First-principles data

r2SCAN meta-GGA gives the (107) Cu₃Au₄ surface (I4/mmm) a surface formation energy of 1.08 J m⁻².

r2SCAN meta-GGA predicts that the (100) SrCa₃O₄ surface (Pm-3m) has a surface formation energy of 0.68 J m⁻².